Calculated properties

crystal; symmetry; case; functional; calculated band gap [eV]
TaNb4C5; I4/m, no. 87; -; HSEsol+SOC; 0.00
AgPt6Zr; Amm2, no. 38; -; TM; 0.00
Ga6Ni2Co3Rh; I4/mmm, no. 139; (110) biaxial strain, ε = -3%; PBEsol; 0.00
C6H3F5O3Se; P-1, no. 2; external pressure of 1 GPa; DD-r2SCANH; 6.50
Pt4W; I4/m, no. 87; (110) biaxial strain, ε = +1.2%; LDA; 0.00
HfLi2S2Se; C2/m, no. 12; -; HSE06; 1.90
PdMnSb4; P2/m, no. 10; udud magnetic order; HSEsol; 0.00
In2Ga5P5Sb2; R3m; on the lattice of In2Ga5As5Sb2; PBEsol; 0.00